Simulation summary

KLaTl2I6 (#146) by DFT (PBEsol) => minimum optical phonon frequency ω_min at the Γ point (imaginary modes negative) 21.05 cm⁻¹, average high-frequency dielectric constant 4.225, long-wavelength index of refraction (isotropic average) 2.055